Simulation summary

Task: estimate the r2SCAN meta-GGA result for Ni3Cu5 in Cmmm.
Answer: calculated E_g 0.0 eV

Task: estimate the r2SCAN+rVV10 result for LaLuAl4 in F-43m.
Answer: E_f -0.5 eV per atom